a-InGaZnO4 at a low density of 5.53 g/cm³, Ga atom (bonded to 4 O; 1.80 Å from the defect) at an O vacancy (charge +2; the missing O was bonded to 1 In, 1 Ga and 1 Zn; nearest metals Ga at 1.8 Å, Zn at 1.8 Å, In at 2.2 Å, Zn at 2.8 Å and Zn at 3.3 Å) by HSE06 on r²SCAN geometries (remark: such values missed their lab check; a learned potential made the glass) → nuclear quadrupole coupling constant C_Q of ⁷¹Ga 13.1 MHz
amorphous In-Ga-Zn-O (In:Ga:Zn = 1:2:1), Ga atom (neighbours O at 1.81, 1.83 and 1.92 Å; H at 1.58 Å; nearest metal Zn at 2.78 Å; 1.58 Å from the defect) at an O vacancy holding two H (charge +2; as one H on metal and a hydroxyl; the missing O was bonded to 1 In, 2 Ga and 1 Zn; nearest metals Ga at 1.7 Å, Ga at 2.2 Å, In at 2.4 Å, Zn at 2.5 Å and Zn at 3.6 Å) by HSE06 on r²SCAN geometries (remark: such values missed their lab check; a learned potential made the glass) → nuclear quadrupole coupling constant C_Q of ⁷¹Ga 23.8 MHz, electric field gradient asymmetry parameter 0.49
amorphous indium-gallium oxide (1:5 In:Ga), Ga atom (bonded to 4 O at 1.84 to 1.89 Å) (the higher in coupling of 2 such), no defects, quench #1 by LAK on r²SCAN geometries (remark: such values missed their lab check; a learned potential made the glass) → nuclear quadrupole coupling constant C_Q of ⁷¹Ga 9.9 MHz
amorphous Ga2O3 (a-Ga2O3), Ga atom (bonded to 5 O; 2.80 Å from the defect) at interstitial H (charge -1; as H on metal; nearest metals Ga at 1.6 Å, Ga at 2.1 Å, Ga at 2.8 Å, Ga at 2.8 Å and Ga at 3.5 Å) by LAK on r²SCAN geometries (remark: such values missed their lab check; a learned potential made the glass; usually not the lowest form at this charge) → nuclear quadrupole coupling constant C_Q of ⁷¹Ga -16.5 MHz
amorphous In-Ga-Zn-O (In:Ga:Zn = 2:2:1), Ga atom (bonded to 4 O; 3.87 Å from the defect) at interstitial H (charge -1; as H on metal; nearest metals In at 1.7 Å, In at 3.1 Å, In at 3.2 Å, Ga at 3.4 Å and Ga at 3.5 Å) by HSE06 on r²SCAN geometries (remark: such values missed their lab check; a learned potential made the glass; usually not the lowest form at this charge; includes a lasting rearrangement of the glass) → nuclear quadrupole coupling constant C_Q of ⁷¹Ga -13.0 MHz
amorphous In-Ga-Zn oxide (In:Ga:Zn = 2:3:1), Ga atom (bonded to 4 O; 1.72 Å from the defect) at an O vacancy (charge +2; the missing O was bonded to 2 In, 1 Ga and 1 Zn; nearest metals Ga at 1.7 Å, Zn at 2.1 Å, In at 2.4 Å, In at 2.5 Å and In at 3.5 Å) by HSE06 on r²SCAN geometries (remark: such values missed their lab check; a learned potential made the glass; includes a lasting rearrangement of the glass) → nuclear quadrupole coupling constant C_Q of ⁷¹Ga 16.7 MHz
amorphous In-Ga-Zn-O (In:Ga:Zn = 5:1:3), Ga atom (bonded to 4 O; 3.09 Å from the defect) at interstitial H (charge -1; as a hydroxyl; nearest metals Zn at 2.3 Å, Zn at 2.6 Å, Zn at 2.6 Å, In at 2.7 Å and Ga at 3.0 Å) by r2SCAN (remark: such values missed their lab check; a learned potential made the glass; it may ionize in a larger cell; metals trap two of the electrons, and in HSE06 such forms are almost never as stable as charge +1) → nuclear quadrupole coupling constant C_Q of ⁷¹Ga 14.9 MHz, electric field gradient asymmetry parameter 0.76
amorphous indium-gallium oxide (3:1 In:Ga), Ga atom (bonded to 4 O; 3.32 Å from the defect) at an O vacancy holding two H (charge +2; as one H on metal and a hydroxyl; the missing O was bonded to 1 In and 2 Ga; nearest metals Ga at 1.7 Å, Ga at 2.2 Å, In at 2.4 Å, In at 3.2 Å and Ga at 3.4 Å) by r2SCAN (remark: such values missed their lab check; a learned potential made the glass; includes a lasting rearrangement of the glass) → nuclear quadrupole coupling constant C_Q of ⁷¹Ga 15.2 MHz, electric field gradient asymmetry parameter 0.40
amorphous In-Ga-Zn-O (In:Ga:Zn = 1:3:2), Ga atom (bonded to 4 O; 2.47 Å from the defect) at interstitial H (charge +1; as a hydroxyl; nearest metals Ga at 2.5 Å, Zn at 2.6 Å, Zn at 2.6 Å, Zn at 2.7 Å and Zn at 2.7 Å) by LAK on r²SCAN geometries (remark: such values missed their lab check; a learned potential made the glass) → nuclear quadrupole coupling constant C_Q of ⁷¹Ga 20.7 MHz
amorphous In-Ga-Zn-O (In:Ga:Zn = 1:1:2), Ga atom (bonded to 4 O; 2.62 Å from the defect) at interstitial H (charge -1; as a hydroxyl; nearest metals Ga at 2.3 Å, Zn at 2.4 Å, Zn at 2.5 Å, Ga at 2.6 Å and In at 2.8 Å) by LAK on r²SCAN geometries (remark: such values missed their lab check; a learned potential made the glass; metals trap two of the electrons, and in HSE06 such forms are almost never as stable as charge +1; includes a lasting rearrangement of the glass; the sign means little, as η is near 1) → nuclear quadrupole coupling constant C_Q of ⁷¹Ga 11.6 MHz